Simulation summary

We ran r²SCAN+rVV10 on NiSe5Ta2 (Cmcm, orthorhombic) (wavelength: 633, thickness: 10) and found that its 633 nm reflectivity is 38 %, its −ε′/ε″ (633 nm) is 0.00, its color coordinate L* is 68, its CIELAB a* is 0.00, its b* is 4 and its C* is 4.